Sc₆FeSe₂ (P6̄2m), (101̄0) surface, 12.7 Å slab | HSE06 | work function Φ 3.01 eV
Si₃GeSn₂ (P3m1), lead substitutional on silicon (Pb_Si) (site 5 of 6), 1-in-18 replacement | PBEsol | substitution energy 0.90 eV
Cu6MnO8 (I4/mmm), Bi substituting for Cu, 1 in 12 | r2SCAN (remark: doubtful: the result may have an error that comes from the set-up or the analysis) | maximum site-projected spin moment 3.683 Bohr magnetons
Co₂Pt, thin (001)-oriented layer, ~11 Å thick | PBEsol | net magnetization 1.36 μ_B/atom
TiTa₂ (I4/mmm), (110) surface, 7.0 Å slab | PBEsol+SOC | theoretical electronic band gap 0.00 eV
Ti₂NbRu₆Al₃ (C2/m), neutral ruthenium-site vacancy (V_Ru) (next to 4 Al, 2 Nb and 2 Ti), periodic cell with 24 atoms | HSE06 | density of electronic states g(E) within roughly 0.4 eV on either side of the Fermi level 0.420 states/eV per atom
TiMnO₄ (P2/c), neutral antisite manganese on the titanium sublattice (Mn_Ti), periodic cell with 24 atoms | BEEF-vdW (remark: not the ground state) | total spin moment m_s of the cell 15 Bohr magnetons | maximum site-projected spin moment 2.737 Bohr magnetons
HfTaSnS₆ (P3m1), fluorine substitutional on sulfur (F_S) (site 3 of 6), 1-in-24 replacement | PET-MAD-S 1.6 (machine-learned potential) (remark: doubtful: it includes the strain energy of another functional's geometry) | substitution energy -2.19 eV
Ti5Ge3 (Fmmm), neutral Ti vacancy (14-fold site), 32-atom cell, Ti-rich | MACE-MPA-0 (machine-learned potential) | formation enthalpy 1.99 eV
LaZnAsN (P6₃mc), neutral antisite nitrogen on the arsenic sublattice (N_As), periodic cell with 32 atoms | HSEsol | density of electronic states g(E) within roughly 0.4 eV on either side of the Fermi level 0.558 states/eV per atom
Cd₃HgS₂Te₂ (P3m1) | PBEsol | bulk modulus B_0 48 GPa
AuTe2Cl (Cm), (010) surface, 8.0 Å film | r2SCAN | CBM depth below vacuum 5.52 eV